| formula | space group | system | method | result |
|---|---|---|---|---|
| VPd | P4/nmm, no. 129 | lattice fixed to that of TaPd | SCAN | N(E) within ~0.2 eV of E_F 1.100 states/eV per atom |
| V3WSi2C2 | P3m1 | on the lattice of V3WAl2C2 | optB88-vdW | N(E) within ~0.2 eV of E_F 0.837 states/eV per atom |
| In₃SbS₃ | Cm, no. 8 | - | optB86b-vdW | N(E) within ~0.2 eV of E_F 0.045 states/eV per atom |
| TaO | R-3m, no. 166 | - | WC | N(E) within ~0.2 eV of E_F 0.428 states/eV per atom; ⟨v_F⟩ 7.786 10⁵ m/s |
| FePd₂Cu | P4/mmm, no. 123 | uniaxially strained by -1.5% along [001] | DFT (PBEsol) | N(E) within ~0.2 eV of E_F 0.684 states/eV per atom; ⟨v_F⟩ 4.347 10⁵ m/s; near-E_F spin polarization -54.26 %; max. atomic spin moment m_s 3.023 Bohr magnetons; strain energy E_s 0.722 meV/atom; uniaxial stress σ (positive in tension) -0.991 GPa |
| YRh | Pm-3m, no. 221 | lattice fixed to that of ScRh | DFT (PBEsol) | N(E) within ~0.2 eV of E_F 0.501 states/eV per atom; ⟨v_F⟩ 5.078 10⁵ m/s |
| TaNb₃Se₂ | P4mm, no. 99 | (001) plane strained biaxially by +3% | vdW-DF-cx | N(E) within ~0.2 eV of E_F 0.539 states/eV per atom; strain energy E_s 35.17 meV/atom; half-trace of the in-plane stress tensor (compression negative) 9.715 GPa |
| Hf₄W | I4/m, no. 87 | - | GAM | N(E) within ~0.2 eV of E_F 1.451 states/eV per atom |
| Zr₂Si | I4/mcm, no. 140 | - | HSE06 hybrid DFT | N(E) within ~0.2 eV of E_F 0.259 states/eV per atom |
| Nb3WMo4 | P4/mmm | - | optB86b-vdW | N(E) within ~0.2 eV of E_F 0.558 states/eV per atom |
| AlNi2Cu3 | P6/mmm | - | DFT (PBEsol) | N(E) within ~0.2 eV of E_F 0.477 states/eV per atom; VRH shear modulus G 61.79 GPa; modulus of elasticity (Hill average) 164.3 GPa; elastic stiffness c11 253.4 GPa; elastic stiffness c12 144.2 GPa; elastic stiffness c13 85.91 GPa |
| SrNiSi2 | R3m | - | mBEEF | N(E) within ~0.2 eV of E_F 0.281 states/eV per atom; ⟨v_F⟩ 5.208 10⁵ m/s |